First-principles data

compound; space group; system; theory; remark; isotropic ³¹P hyperfine coupling a [MHz]; axial ³¹P hyperfine coupling b (A∥ = a + 2b) [MHz]
zinc-blende GaP; F-43m; vacancy of P, charge -2, spin 1/2, about C2 symmetry, nucleus: P with 4 Ga at 2.36 to 2.39 Å, 6.39 Å from the atom with the most spin, mean of 2 alike; HSE06 hybrid DFT; "this charge is never the stable one; the isotropic part lacks core polarization"; 66.3; 2.94
indium phosphide (InP); -; native P interstitial (P(i)), charge 0, spin 1/2, about Cs symmetry, nucleus: P with 4 In at 2.52 to 2.56 Å, 4.16 Å from the atom with the most spin, mean of 2 alike; PBEsol on HSE06 geometries; "the isotropic part lacks core polarization; in a test radical the isotropic part was over 25% off the all-electron value"; 30.7; 3.96